Calculated properties

1. KLiNb2O6 [No. 5], +0.8% biaxial strain in the (001) plane: DFT (r2SCAN) maximum distance from Nb to its first-shell neighbors 2.093 Å
2. Nb7V [No. 10], +0.8% uniaxial strain along [010]: DFT (PBEsol) maximum distance from Nb to its first-shell neighbors 3.304 Å, mean strain normal to the load axis -0.356 %
3. TaNbP4 [No. 8], -0.75% uniaxial strain along [100]: DFT (PBE) maximum distance from Nb to its first-shell neighbors 2.634 Å, mean strain normal to the load axis 0.172 %
4. TaNbN2 [No. 44], +0.8% biaxial strain in the (001) plane: DFT (PBEsol) maximum distance from Nb to its first-shell neighbors 2.232 Å, out-of-plane strain normal to (001) -0.466 %
5. TaNb5AsP5 [Cm], +1.5% biaxial strain in the (010) plane: DFT (PBEsol) maximum distance from Nb to its first-shell neighbors 2.617 Å, out-of-plane strain normal to (010) -1.219 %
6. NbTiV2Si4 [Pmmm], +2% biaxial strain in the (010) plane: DFT (PBEsol) maximum distance from Nb to its first-shell neighbors 2.894 Å, out-of-plane strain normal to (010) -2.480 %
7. TaNbCN [No. 25]: DFT (r2SCAN) maximum distance from Nb to its first-shell neighbors 2.256 Å
8. TaNbO5 [Pmn21], +1.5% biaxial strain in the (010) plane: DFT (PBEsol) maximum distance from Nb to its first-shell neighbors 2.268 Å, out-of-plane strain normal to (010) -0.721 %
9. AlNbTe4 [No. 23]: rev-vdW-DF2 maximum distance from Nb to its first-shell neighbors 2.635 Å
10. ScNbO4 [No. 65], +0.75% uniaxial strain along [100]: DFT (PBE) maximum distance from Nb to its first-shell neighbors 2.027 Å, mean strain normal to the load axis -0.104 %
11. Nb2O5 [No. 55]: DFT (r2SCAN) maximum distance from Nb to its first-shell neighbors 2.095 Å
12. NbMoN2 [No. 8], -2% biaxial strain in the (001) plane: DFT (PBEsol) maximum distance from Nb to its first-shell neighbors 2.234 Å, out-of-plane strain normal to (001) 1.464 %